With DFT (PBEsol), we obtain for HfWTi2O8 (Cmm2) a N(E) within ~0.4 eV of EF of 0.416 states/eV per atom, a spin polarization ratio near the Fermi energy of 28.94 % and a highest spin moment of any atom of 0.328 μ_B.

Calculations on Hf3Nb2O10 (I4/mmm) (+2.4% biaxial strain in the (001) plane, other dimensions held) with r²SCAN+rVV10 (remark: doubtful: the average over energy may be far from the value at the Fermi level itself, and can even change the other way) yield a N(E) within ~0.4 eV of EF of 0.541 states/eV per atom.

Calculations on Nb2Mo2Se5Te3 (Pm) (-0.8% axial strain in the [001] direction) with r²SCAN+rVV10 yield a N(E) within ~0.4 eV of EF of 0.376 states/eV per atom, an elastic strain energy of 0.302 meV atom⁻¹ and a uniaxial tensile stress (negative in compression) of -0.354 GPa.

With r2SCAN meta-GGA, we obtain for Mn4O5 (Cmcm) (remark: not the ground state) a N(E) within ~0.4 eV of EF of 0.350 states/eV per atom, a spin polarization ratio near the Fermi energy of 94.22 % and a highest spin moment of any atom of 4.119 μ_B.

Calculations on Nb4AlC3 (P63/mmc) (+3.6% shear strain between [1-100] and [11-20]) with rev-vdW-DF2 yield a N(E) within ~0.4 eV of EF of 0.292 states/eV per atom.

With r2SCAN meta-GGA, we obtain for LiY2Zn8In (Pmmm) a N(E) within ~0.4 eV of EF of 0.441 states/eV per atom.

Calculations on B2NP (P3m1) with LAK yield a N(E) within ~0.4 eV of EF of 0.021 states/eV per atom.

With rev-vdW-DF2, we obtain for Ta2W2Se5Te3 (P3m1) (+4.5% isotropic strain within the (0001) plane) (remark: doubtful: the average over energy may be far from the value at the Fermi level itself, and can even change the other way) a N(E) within ~0.4 eV of EF of 0.391 states/eV per atom.